First-principles data

* Te₀.₃₈Se₀.₃₅Ge₀.₂₁Sn₀.₀₆ glass: r2SCAN (remark: a learned potential made the glass) εs 18.4
* lanthanum zirconium oxynitride glass (La₀.₈Zr₀.₂O₁.₂₈₆N₀.₂₀₉): r2SCAN (remark: a learned potential made the glass) εs 25.6
* amorphous As34Se66: r2SCAN with HSE06's shift (remark: a learned potential made the glass) n at 1550 nm 2.768
* silicon aluminum barium oxynitride glass (Si₀.₆₃Al₀.₂₅Ba₀.₁₂O₀.₉₅₂N₀.₅₃₅): r2SCAN (remark: a learned potential made the glass) εs 9.06
* silicon boron oxynitride glass (Si₀.₇₅B₀.₂₅O₁.₃₈₇N₀.₃₂₅): r2SCAN with HSE06's shift (remark: a learned potential made the glass) calculated optical band gap (Tauc) 6.19 eV, n at 633 nm 1.550
* Se₀.₇₄Sb₀.₂₆ glass: r2SCAN+rVV10 (remark: a learned potential made the glass) density 4.957 g/cm^3, E 18.0 GPa, energy of formation -0.0745 eV atom⁻¹
* Si₀.₅₈P₀.₂La₀.₁₂Ca₀.₁O₁.₉₄ glass: r2SCAN with HSE06's shift (remark: a learned potential made the glass) n at 633 nm 1.577
* Al₀.₆₆Y₀.₂₃Si₀.₁₁O₁.₅₅ glass: r2SCAN (remark: a learned potential made the glass) calculated electronic gap counting tail states 4.39 eV
* amorphous Hf65Al21Nb14 oxide: r2SCAN+rVV10 (remark: a learned potential made the glass) density 7.665 g/cm^3, E 128 GPa, average cation coordination 5.95, average nearest-neighbor bond length 2.037 angstrom, energy of formation -3.49 eV atom⁻¹
* S₀.₄Se₀.₂₉Ge₀.₁₆As₀.₁₅ glass: r2SCAN+rVV10 (remark: a learned potential made the glass) density 3.359 g/cm^3, E 12.3 GPa, mean coordination 2.47, average nearest-neighbor bond length 2.299 angstrom, energy of formation -0.142 eV atom⁻¹
* La₀.₇Al₀.₁₅Zr₀.₁Hf₀.₀₅O₁.₅₇ glass: r2SCAN+rVV10 (remark: a learned potential made the glass) density 6.016 g/cm^3, E 88.8 GPa, average cation coordination 6.20, average nearest-neighbor bond length 2.350 angstrom, energy of formation -3.65 eV atom⁻¹
* Hf₀.₆₅Nb₀.₃₅O₂.₁₇ glass: r2SCAN with HSE06's shift (remark: a learned potential made the glass) calculated optical band gap (Tauc) 4.31 eV, n at 633 nm 2.184
* amorphous Ta45La37Hf18 oxide: r2SCAN (remark: a learned potential made the glass) εs 21.5
* Si₀.₃₅Al₀.₃Y₀.₁₈Ta₀.₁₇O₁.₈₅ glass: HSE06 (remark: a learned potential made the glass) calculated electronic gap counting tail states 5.43 eV
* hafnium aluminum oxynitride glass (Hf₀.₉₂Al₀.₀₈O₀.₈₀₃N₀.₇₇₁): r2SCAN with HSE06's shift (remark: a learned potential made the glass) calculated optical band gap (Tauc) 3.40 eV, n at 633 nm 2.442
* boron silicon zinc oxide glass (Si/(B+Si+Zn) = 0.32, Zn/(B+Si+Zn) = 0.14): r2SCAN+rVV10 (remark: a learned potential made the glass) density 2.382 g/cm^3, E 40.8 GPa, average cation coordination 3.46, average nearest-neighbor bond length 1.554 angstrom, energy of formation -2.56 eV atom⁻¹
* amorphous Si75La11Mg8K6 oxide: r2SCAN with HSE06's shift (remark: a learned potential made the glass) n at 633 nm 1.576
* Al₀.₆Zr₀.₂₆Mg₀.₁₄O₁.₅₆ glass: r2SCAN+rVV10 (remark: a learned potential made the glass) density 3.868 g/cm^3, E 144 GPa, average cation coordination 5.12, average nearest-neighbor bond length 1.943 angstrom, energy of formation -3.31 eV atom⁻¹
* In₀.₃₅Sn₀.₃₅Mg₀.₃O₁.₅₃ glass: r2SCAN+rVV10 (remark: a learned potential made the glass) density 5.935 g/cm^3, E 123 GPa, average cation coordination 5.58, average nearest-neighbor bond length 2.097 angstrom, energy of formation -2.05 eV atom⁻¹
* amorphous Hf37Zr32Ta31 oxide: r2SCAN (remark: a learned potential made the glass) εs 19.0
* In₀.₅₅Zn₀.₃₅Al₀.₁O₁.₃₃ glass: r2SCAN (remark: a learned potential made the glass) εs 14.5
* Te₀.₄₁Ga₀.₂₇Ge₀.₁₆Se₀.₁₆ glass: r2SCAN with HSE06's shift (remark: a learned potential made the glass) n at 1550 nm 3.360
* amorphous Sn60Ga28In12 oxide: r2SCAN+rVV10 (remark: a learned potential made the glass) density 6.389 g/cm^3, E 129 GPa, average cation coordination 5.55, average nearest-neighbor bond length 2.038 angstrom, energy of formation -1.82 eV atom⁻¹
* amorphous Sb43S44Se13: r2SCAN (remark: a learned potential made the glass) εs 22.7